Ti3AlN(010) surface (Cmcm), terminated by a half-occupied layer of Al over 2 Ti
functional: r2SCAN meta-GGA
surface energy: 2.3 J m-2

Ba2GaGeN(100) surface (P2_1/m), terminated by BaN over Ba
functional: r2SCAN+rVV10
surface energy: 0.5 J m-2

Ba2MgIn7(112) surface (P-4m2), terminated by 2 In over Ba2MgIn3
functional: r2SCAN meta-GGA
surface energy: 0.6 J m-2

MgCN2 (P63/mmc), (10-12) surface, ending in N over C
functional: r2SCAN meta-GGA
surface energy: 0.9 J m-2

fluorite-type AuAl2(110) surface, terminated by a half-occupied layer of AuAl2 over AuAl2
functional: r2SCAN meta-GGA
surface energy: 1.4 J m-2

CaNiP2O7(101) surface (P-1), terminated by 2 O over Ni
functional: r2SCAN+U
surface energy: 0.5 J m-2

Ba2Pd2Ga3(100) surface (C2/m), terminated by a half-occupied layer of Ga over Pd
functional: r2SCAN meta-GGA
surface energy: 0.8 J m-2

La3BCCl3 (P21/m), (100) surface, ending in Cl over Cl and La
functional: r2SCAN meta-GGA
surface energy: 0.3 J m-2

Ba2ScO4(101) surface (I4/mmm), terminated by a half-occupied layer of O over Ba
functional: r2SCAN meta-GGA
surface energy: 0.8 J m-2

WCoP (Pnma), (100) surface, ending in W over Co
functional: r2SCAN meta-GGA
surface energy: 2.3 J m-2

CuSeO3(001) surface (P-1), terminated by a half-occupied layer of Cu over SeO
functional: r2SCAN meta-GGA
surface energy: 0.3 J m-2

CaMg2Au(010) surface (Cmcm), terminated by Ca over 2 Mg
functional: r2SCAN meta-GGA
surface energy: 0.7 J m-2